DFT results

Compound; Symmetry; Functional; Result; experiment
monoclinic FePdP6; C2/m; DFT (r2SCAN); "interband ε2 (0.5 eV) 2.7; interband ε2 (0.75 eV) 1.7; interband ε2 (1 eV) 1.9; interband ε2 (1.25 eV) 5.0; interband ε2 (1.5 eV) 9.2; interband ε2 (2 eV) 15"; -
hexagonal RbScSe2; P63/mmc; r2SCAN+rVV10; hole mass (in the ab plane) 0.47 m_e; -
rhombohedral CrZr3S6; R-3; hybrid DFT (HSE06); theoretical band gap 0.0 eV; -
A-site-ordered perovskite YCu3Mn4O12; Im-3; r2SCAN+U; "magnetisation 0.61 T; spin polarisation at Fermi level 100 %"; saturation moment per atom = 0.47 μB (distorted perovskite, NaMn7O12 type, 4.2 K, magnetisation isotherms)
monoclinic Sb3O4F; Cc; r2SCAN+rVV10; "mean Bader basin volume (Sb) 20.6 Å³; mean Bader basin volume (O) 14.4 Å³; mean Bader basin volume (F) 16.2 Å³"; -
hexagonal SrTiSi3O9; P-6c2; DFT (r2SCAN); "gap slope with pressure 32.0 meV/GPa; theoretical gap slope with log volume -3.87 eV; theoretical least direct gap slope with log volume -4.15 eV; hydrostatic bulk modulus 121 GPa"; -
CaGaSn2; I4/mmm; DFT (r2SCAN); "mean Bader basin volume (Ca) 14.1 Å³; mean Bader basin volume (Ga) 24.5 Å³; mean Bader basin volume (Sn) 30.0 Å³"; -
Hf2ZrPd4Sb4; I-42m; DFT (r2SCAN); "gap slope with pressure 10.5 meV/GPa; theoretical gap slope with log volume -1.20 eV; theoretical least direct gap slope with log volume -0.63 eV; hydrostatic bulk modulus 114 GPa"; -